DFT results

At the RPBE level, WP (P63/mmc) (at 2.5 GPa, started as wurtzite) (remark: doubtful: it includes the strain energy of another functional's geometry) shows a H − H(WC-type) of 714.3 meV per atom.